Formula, Space group, Case, Method, Remark, Result, observed
aluminum gold oxide (Al3AuO6), P-1, -, DFT (PBEsol), -, direction-averaged hole mass mh (harmonic mean) 2.100 mₑ, -
Al6NP4As, P3m1, at 8 GPa, r2SCAN meta-GGA, -, strong-absorption onset (α = 10 μm⁻¹) 3.861 eV; spectral reflectance at 589 nm 24.81 %; optical constant n at 589 nm 2.984; extinction coefficient at 589 nm 0.056; optical constant n at 193 nm 1.986; extinction coefficient at 193 nm 2.841, -
zirconium tantalum telluride (Zr2TaTe6), C2/m, -, HSE06 hybrid DFT, -, density of electronic states g(E) within roughly 0.2 eV on either side of the Fermi level 0.334 states/eV per atom, -
ScTlSe2O8, P-3m1, -, r2SCAN meta-GGA, doubtful, direction-averaged hole mass mh (harmonic mean) 3.493 mₑ, -
beryllium mercury telluride (BeHg5Te6), P3m1, -, DFT (PBEsol), -, bulk modulus K 43 GPa, -
C15H10O2, P-1, -, rVV10, doubtful, conduction-band effective mass 1.74 mₑ, -
ordered Hf0.75Ti0.25TaSi, Amm2, +2% biaxial strain in the (001) plane, r2SCAN meta-GGA, -, maximum first-shell Ta–neighbour separation r_max 3.407 Å; (001) out-of-plane strain -1.105 %, -
calcium zinc oxide (Ca3ZnO), Pm-3m, -2% biaxial strain in the (110) plane, HSE06 hybrid DFT, -, density of electronic states g(E) within roughly 0.2 eV on either side of the Fermi level 0.443 states/eV per atom; strain energy Es 5.156 meV/atom; average in-plane stress (σxx + σyy)/2 (tensile > 0) -2.030 GPa, -
CuAuSn intermetallic, I4/mmm, "+3% biaxial strain in the (001) plane, other dimensions held", r²SCAN+SOC, -, density of electronic states g(E) within roughly 0.2 eV on either side of the Fermi level 0.311 states/eV per atom; strain energy Es 19.25 meV/atom; average in-plane stress (σxx + σyy)/2 (tensile > 0) 5.206 GPa, -
2H-CuAlO2, P63/mmc, +4.5% shear strain between [1-100] and [0001], PBEsol+D3(BJ), -, strain energy Es 2.108 meV/atom; τ 1.530 GPa, -
V5Ge, Cmmm, -, r2SCAN meta-GGA, -, enthalpy of formation -0.22 eV atom⁻¹, -
calcium yttrium oxide (Ca6Y2O), Fm-3m, -, PET-OMat-S (machine-learned potential), -, mean atomic volume 33.2 Å³/atom, -
lanthanum osmium iridium silicide (La2OsIrSi4), Amm2, -, SevenNet-0 (machine-learned potential), -, shear modulus (VRH average) 37.78 GPa; Young's modulus (Voigt–Reuss–Hill average) 102.1 GPa; Poisson's ratio (Voigt–Reuss–Hill average) 0.351; longitudinal acoustic velocity (polycrystalline average) 4.434 km/s; transverse wave speed cT in a polycrystalline solid 2.124 km/s; Debye temperature (elastic) 265.8 K, -
CdScPdNi intermetallic, F-43m, -, r²SCAN-L, -, enthalpy of formation -0.46 eV atom⁻¹, -
C2H7N3S2, P-1, at 1 GPa, SOGGA, doubtful, direction-averaged hole mass mh (harmonic mean) 4.015 mₑ, -
platinum sulfide (PtS), P42/m, -2% biaxial strain in the (100) plane, CAM-B3LYP, -, calculated band gap 4.05 eV, "unstrained PtS (tetragonal, B17, P42/mmc): optical gap = 0.8 eV (polycrystal)"